With MACE-MPA-0 (machine-learned potential), we obtain for the (010) surface plane of FePd2Ni6 (#12) (film thickness 5.3 Å) a surface energy σ of 2.12 J m-2.

Calculations on the (100) surface plane of Ti2TaAl9 (#12) (film thickness 6.8 Å) with PBEsol yield a surface energy σ of 1.73 J m-2.

With r2SCAN, we obtain for the (10-10) surface plane of BaV2CoO8 (#147) (film thickness 13.4 Å) (remark: doubtful: the cells may be in different spin or electronic states, so their differences needn't come from the stated change) a surface energy σ of 0.31 J m-2.

With PBEsol, we obtain for the (10-10) surface plane of Ru2Ir2CuAl3 (#166) (film thickness 4.9 Å) a surface energy σ of 2.78 J m-2.